Computed values

At the HSE06 + Boltzmann transport with a constant mean free path level, Ca3Al2Si2 (space group Immm, No. 71) (r2SCAN-optimized geometry with lattice parameters a < b < c) (remark: the same calculation in r2SCAN missed its lab check; so anisotropic that a polycrystal's value can lie far from the mean) shows a Hall carrier density at 295 K from the absolute value of the average Hall coefficient of 2.88 ×10²² cm⁻³ and a carrier Hall mobility normalised to a mean free path of 1 nm at 295 K of 0.580 cm² V⁻¹ s⁻¹.

At the r2SCAN + Boltzmann transport with a constant mean free path level, YRuB2 (space group Pnma, No. 62) (r2SCAN cell and atomic positions, with c > a > b) (remark: this method missed its lab check) shows a Hall carrier density at 295 K from the absolute value of the average Hall coefficient of 1.46 ×10²² cm⁻³ and a carrier Hall mobility normalised to a mean free path of 1 nm at 295 K of 2.01 cm² V⁻¹ s⁻¹.

According to r2SCAN + Boltzmann transport with a constant mean free path, ScCu2Si2 (space group I4/mmm, No. 139) (structure optimized with r2SCAN) (remark: this method missed its lab check) has a Hall carrier density at 295 K from the absolute value of the average Hall coefficient of 3.80 ×10²² cm⁻³ and a carrier Hall mobility normalised to a mean free path of 1 nm at 295 K of 0.892 cm² V⁻¹ s⁻¹.

At the LAK + Boltzmann transport with a constant mean free path level, L21 AgAuZn2 (structure optimized with r2SCAN) (remark: the same calculation in r2SCAN missed its lab check) shows a Hall carrier density at 295 K from the absolute value of the average Hall coefficient of 11.8 ×10²² cm⁻³ and a carrier Hall mobility normalised to a mean free path of 1 nm at 295 K of 0.616 cm² V⁻¹ s⁻¹.